First-principles data

With HSE06, we obtain for a Sb-on-Al substitution in zinc blende AlAs (neutral) (remark: from a small supercell, whose images affect the defect strongly; the force constants are rough) a Sb–As stretching force constant for the 4 nearest As neighbors of 4.6 eV/Å².
Calculations on a Sb-on-In substitution in ZB InAs (charge +2) with r2SCAN (remark: the host's gap nearly or wholly closes in this functional) yield a Sb–As stretching force constant for the 4 nearest As neighbors of 5.0 eV/Å².
With HSE06, we obtain for Sb on B's site in cubic BAs [F-43m] (neutral) (remark: rough, as its electronic state depends on the k-points; rough, as an atom is too loosely held to be harmonic; the force constants are rough) a Sb–As stretching force constant for the 4 nearest As neighbors of 10.6 eV/Å².